Computed values

Calculations on K2AuAs in Cmcm, #63 with PET-MAD-S 1.6 (machine-learned potential) yield a mean atomic volume of 29.4 Å3/atom. With LAK, we obtain for BaCu2Si2N in Fmmm, #69 a calculated bandgap of 0.00 eV. Calculations on TiMo3S4Te4 in P3m1, #156 (+0.5% axial strain in the [11-20] direction) with HSE06+D3(BJ) yield a mean atomic volume of 20.0 Å3/atom. With HSE06, we obtain for Sc3GeSe2 in Immm, #71 (-3% axial strain in the [100] direction) an electronic density of states near the Fermi level (within about 0.2 eV) of 0.258 states/eV per atom, an energy difference ΔE with respect to the unstrained lattice of 7.724 meV/atom and a uniaxial stress (tension positive) of -3.970 GPa.